DFT results

Calculations on C3ClN (No. 11) with vdW-DF3-opt1 yield a directional harmonic mean hole mass ⟨1/mh*⟩⁻¹ of 1.335 m_0.
Calculations on Rb2BiSbO4 (No. 5) with r2SCAN+D3(BJ)-ATM yield a directional harmonic mean hole mass ⟨1/mh*⟩⁻¹ of 2.238 m_0.
Calculations on CsAgMgTe2 (I-4m2) with DFT (PBEsol) yield a directional harmonic mean hole mass ⟨1/mh*⟩⁻¹ of 0.423 m_0, a shear modulus (VRH average) of 12.59 GPa, a VRH-averaged elastic modulus E of 31.96 GPa, an elastic constant C11 of 51.77 GPa and an elastic constant C12 of 9.69 GPa.
With optB88-vdW, we obtain for Sn3S2Se4 (No. 156) a directional harmonic mean hole mass ⟨1/mh*⟩⁻¹ of 0.595 m_0.
Calculations on Bi3O4Br (No. 123) with DFT-LDA (remark: doubtful) yield a directional harmonic mean hole mass ⟨1/mh*⟩⁻¹ of 2.950 m_0.
With rVV10, we obtain for Sn2PtS3Se3 (Cm) a directional harmonic mean hole mass ⟨1/mh*⟩⁻¹ of 0.379 m_0, a shear modulus (VRH average) of 22.08 GPa, a VRH-averaged elastic modulus E of 55.90 GPa and a Poisson's ratio from the Hill-averaged bulk and shear moduli of 0.266.
Calculations on Sc6GaN7 (No. 148) with EV93 yield a directional harmonic mean hole mass ⟨1/mh*⟩⁻¹ of 0.406 m_0.
With r2SCAN+D3(BJ), we obtain for ZrTiS4Br4 (No. 5) a directional harmonic mean hole mass ⟨1/mh*⟩⁻¹ of 2.654 m_0, a maximum phonon frequency at Γ (simulation cell) of 575.0 cm^-1 and an energy relative to the composition-weighted average of ZrS2Br2 and TiS2Br2 in their C2/m forms of 5.372 meV per atom.
With DFT (r2SCAN), we obtain for MgBeGe2P4 (No. 82) a directional harmonic mean hole mass ⟨1/mh*⟩⁻¹ of 0.319 m_0.
Calculations on CsLuGaF7 (No. 38) with DFT (r2SCAN) (remark: doubtful) yield a directional harmonic mean hole mass ⟨1/mh*⟩⁻¹ of 3.804 m_0.
With r2SCAN+rVV10, we obtain for LiInGe2O6 (R3) a directional harmonic mean hole mass ⟨1/mh*⟩⁻¹ of 2.088 m_0.
With TASK, we obtain for Ba2MgSe2Cl2 (I4/mmm) a directional harmonic mean hole mass ⟨1/mh*⟩⁻¹ of 0.705 m_0.
Calculations on MgZn5S2Se4 (No. 8) with r2SCAN+D3(BJ)-ATM yield a directional harmonic mean hole mass ⟨1/mh*⟩⁻¹ of 0.407 m_0.
Calculations on BaSr2As2 (No. 164) with mTASK (remark: doubtful) yield a directional harmonic mean hole mass ⟨1/mh*⟩⁻¹ of 1.532 m_0.
With DFT (PBEsol), we obtain for SnPbTi2O6 (I4mm) a directional harmonic mean hole mass ⟨1/mh*⟩⁻¹ of 0.567 m_0, a shear modulus (VRH average) of 40.16 GPa, a VRH-averaged elastic modulus E of 101.6 GPa, a maximum phonon frequency at Γ (simulation cell) of 825.5 cm^-1, an energy relative to the composition-weighted average of PbTiO3 and SnTiO3 in their P4mm forms of -1.422 meV per atom and a Poisson's ratio from the Hill-averaged bulk and shear moduli of 0.265.
With DFT (r2SCAN), we obtain for Ba4Sb3AsO14 (No. 12) a directional harmonic mean hole mass ⟨1/mh*⟩⁻¹ of 1.554 m_0 and a maximum phonon frequency at Γ (simulation cell) of 754.6 cm^-1.
With WC, we obtain for Ca2ThTe4 (No. 65) a directional harmonic mean hole mass ⟨1/mh*⟩⁻¹ of 1.004 m_0.
With DFT (PBEsol), we obtain for InSbS4 (C2/m) (remark: doubtful) a directional harmonic mean hole mass ⟨1/mh*⟩⁻¹ of 0.832 m_0.
Calculations on Ca3Lu4O9 (No. 155) with DFT (r2SCAN) yield a directional harmonic mean hole mass ⟨1/mh*⟩⁻¹ of 1.123 m_0.
Calculations on CsBaBr3 (I4/mcm) with hybrid DFT (HSE06) (remark: doubtful) yield a directional harmonic mean hole mass ⟨1/mh*⟩⁻¹ of 1.812 m_0.
With DFT (PBEsol), we obtain for KSbS (P21/m) a directional harmonic mean hole mass ⟨1/mh*⟩⁻¹ of 0.477 m_0, a shear modulus (VRH average) of 4.63 GPa, a VRH-averaged elastic modulus E of 12.66 GPa, a Poisson's ratio from the Hill-averaged bulk and shear moduli of 0.366 and a longitudinal acoustic velocity (polycrystalline average) of 2.659 km s⁻¹.
With SCAN+rVV10, we obtain for Sn2AlNbO6 (No. 25) (remark: doubtful) a directional harmonic mean hole mass ⟨1/mh*⟩⁻¹ of 0.464 m_0.
With DFT (r2SCAN), we obtain for NaLaHfO4 (No. 129) (remark: doubtful) a directional harmonic mean hole mass ⟨1/mh*⟩⁻¹ of 6.743 m_0.
With DFT (PBEsol), we obtain for LuYO4 (No. 8) a directional harmonic mean hole mass ⟨1/mh*⟩⁻¹ of 1.972 m_0, a shear modulus (VRH average) of 67.88 GPa, a VRH-averaged elastic modulus E of 178.9 GPa, a Poisson's ratio from the Hill-averaged bulk and shear moduli of 0.318 and a longitudinal acoustic velocity (polycrystalline average) of 5.869 km s⁻¹.